Simulation summary

crystal  space group  theory  energy of formation [eV per atom]  experimental value
V2MnTl3KTeO12  P1  r²SCAN+rVV10  -1.8  -
Hf15Sc13Nd2N30  C2/m  DFT-r2SCAN  -2.0  -
iridium dioxide  P-3m1  DFT-r2SCAN  -0.6  IrO2 (P42/mnm): formation enthalpy -242.7 kJ/mol (298.15 K)
Sn7Al5Ti18N9  Cm  DFT-r2SCAN  -1.1  -
lead monoxide  P4/nmm  DFT-HSE06  -1.1  formation enthalpy -218.99 kJ/mol (α, red, tetragonal, 298.15 K)
Re2Nb3Sb2  I4/mmm  DFT-r2SCAN  -0.2  -
silicon carbide  P-6m2  DFT-r2SCAN  -0.2  SiC (phase not stated): formation enthalpy -65.3 kJ/mol (298 K)
Bi4Si3S12  I-43d  r²SCAN+rVV10  -0.5  -
ZnSc4HfAs6O24  Imm2  DFT-r2SCAN  -2.3  -
WCsS3  C2/m  r²SCAN+rVV10  -1.0  -
Sr3MoO6  R-3  DFT-r2SCAN  -2.9  -
In4Au11AgPd20Ti4  P2/m  DFT-r2SCAN  -0.4  -
Mg2CuLiTe3  Cmcm  DFT-r2SCAN  -0.8  -
BiMgNbO6  P-421m  DFT-r2SCAN  -2.2  -
W6Th2BaSi6C3  Cmmm  DFT-r2SCAN  -0.3  -
BeZnO2  Pca2_1  DFT-HSE06  -2.2  -
Na2KAs  Fm-3m  DFT-HSE06  -0.4  -
CdHgAg4Ge2S8  P-4  DFT-r2SCAN  -0.4  -
Cu3IrH  Imma  DFT-r2SCAN  0.1  -
molybdenum(V) oxide  C2/m  r²SCAN+U  -1.9  -
ThVN3  Pm-3m  DFT-r2SCAN  -1.4  -
CdBeS2  Pna21  r²SCAN+rVV10  -1.0  -
β-iron monoboride  -  DFT-r2SCAN  -0.2  formation enthalpy -71.13 kJ/mol (298 K)
ZrGeSi2Te6  R3  optB88-vdW  -0.3  -